Calculations on C at an interstitial site in Ge4 S3 Se1 (space group P-1) (alloy with an ordered atomic arrangement) with DD-RSH-CAM yield a nearest-neighbor C-S distance (charge state +2) of 1.78 angstrom, a nearest-neighbor C-S distance (charge state +1) of 1.76 angstrom, a nearest-neighbor C-S distance (charge state 0) of 1.77 angstrom and a nearest-neighbor C-S distance (charge state -2) of 1.75 angstrom.